First-principles data

r2SCAN+rVV10 gives one In atom on free-standing monolayer h-BN with a single B vacancy, at 6% biaxial tension (at the transition state for passing through) an absolute out-of-plane displacement from the sheet mid-plane of 0.00 Å, an atoms-in-molecules (AIM) charge on In of 1.61 e, a μ_In (Hirshfeld) of 0.00 μB, a total magnetic moment of 0.0 μB, a nearest-neighbour In–N distance of 1.95 Å and a deformation energy, E_def, of the 2D sheet of 0.58 eV.